When the (11-20) surface of KTe [P63/mmc] (11.1 Å film) is calculated with PBEsol, the surface energy is 0.2 J m⁻².
We ran WC on orthorhombic Ru5 Sc6 [Immm, #71] and found that its DOS near EF (about ±0.4 eV) is 0.738 states/eV per atom.
We ran HSE06 on Fr2SnI4 [I4/mmm] and found that its enthalpy of formation is -1.3 eV per atom.
We ran r2SCAN+rVV10 on a neutral Ca-on-La antisite in Ca2LaFeO6 [R-3] (40-atom cell) (remark: not the ground state) and found that its theoretical largest gap near EF is 1.170 eV and its theoretical gap between the highest occupied and lowest unoccupied levels is 0.000 eV.
When He(i)^0 in trigonal Ba3 Li1 Nb2 O9 [P-3m1, #164] (30-atom supercell, elemental reference states) is calculated with HSE06 (remark: doubtful: it includes the strain energy of another functional's geometry), the E_f is -1.7 eV.
We ran PBEsol+D3 on rhombohedral B6 Sb1 [R-3m, #166] and found that its electron effective mass m* is 0.22 m0.
When Va(S)^0 (4-fold site) in cubic P1 S8 V4 [F-43m, #216] (26-atom simulation cell) is calculated with PBEsol, the average outward breathing displacement of the defect's nearest neighbours is 0.010 Å and the largest atomic shift in the host crystal is 0.179 Å.
When Be substituting for Cr (12-fold site) in Cr23C6 [Fm-3m] (1 in 23) is calculated with revTPSS, the DOS near EF (about ±0.4 eV) is 0.817 states/eV per atom.
When the (101) surface of Ba3Mg2Zn [P4/mmm] (11.7 Å film) is calculated with HSE06 (remark: doubtful: it includes the strain energy of another functional's geometry), the surface energy is 0.5 J m⁻².
We ran r2SCAN on the (100) surface of monoclinic Mo1 V6 [C2/m, #12] (17.8 Å thick) and found that its DOS near EF (about ±0.2 eV) is 1.373 states/eV per atom.
When Vac(Ta)^0 (17-fold site) in hexagonal N1 Si3 Ta5 [P63/mcm, #193] (36-atom supercell, elemental reference states) is calculated with PBEsol, the E_f is 2.5 eV.
When monoclinic Ba1 Sb3 [C2/m, #12] is calculated with r2SCAN, the unit-cell parameter a is 10.92 Å, the cell parameter along the b axis is 8.648 Å and the unit-cell parameter c is 6.567 Å.
When monoclinic Cu1 S3 Sc5 Se5 [Cm, #8] is calculated with HSE06, the hole effective mass (harmonic mean over directions) is 0.679 m0 and the excess enthalpy over a mechanical mixture of F-43m Sc5CuS8 and F-43m Sc5CuSe8 is 1.966 meV per atom.
We ran r2SCAN on tetragonal Pt4 Sc5 Sn1 [P4/mmm, #123] and found that its theoretical E_gap is 0.0 eV.
When the (001) surface of tetragonal Cr1 Cu8 [I4/mmm, #139] (5.4 Å thick) is calculated with HSE06, the electron work function is 4.3 eV.
We ran PBEsol on Vac(Mg)^0 in rhombohedral Hf1 In2 Mg1 O6 [R3, #146] (40-atom supercell, elemental reference states) and found that its E_f is 9.3 eV.